DFT results

crystal  space group  system  theory  remark  migration energy Em of Cu_i along the easiest route [eV]
Ca2MnTaO6  P21/m  -  r2SCAN (on a learned potential's structures, which DFT didn't relax again where its forces were small, with any size correction from that potential's own relaxations)  -  1.255
MgCrVO4  Imma  -  r2SCAN+U (on a learned potential's structures, which DFT didn't relax again where its forces were small, with any size correction from that potential's own relaxations)  -  0.92
ZnAl2GeN4  I-42m  -  r2SCAN (on a learned potential's structures, which DFT didn't relax again where its forces were small, with any size correction from that potential's own relaxations)  -  1.399
Ba2Ti3O8  C2/m  ion: Cu, by: interstitial, directions: 1  r2SCAN (on a learned potential's structures, which DFT didn't relax again where its forces were small, with any size correction from that potential's own relaxations)  here with no correction for the supercell's size  0.784
LaAlGe2O7  P2_1/c  -  r2SCAN (on a learned potential's structures, which DFT didn't relax again where its forces were small, with any size correction from that potential's own relaxations)  -  0.885
NdScO3  Pnma  -  r2SCAN (on a learned potential's structures, which DFT didn't relax again where its forces were small, with any size correction from that potential's own relaxations)  -  0.425
β-Al2TiO5  -  -  r2SCAN (on a learned potential's structures, which DFT didn't relax again where its forces were small, with any size correction from that potential's own relaxations)  -  1.256
AgPN2  I-42d  -  r2SCAN (on a learned potential's structures, which DFT didn't relax again where its forces were small, with any size correction from that potential's own relaxations)  -  0.412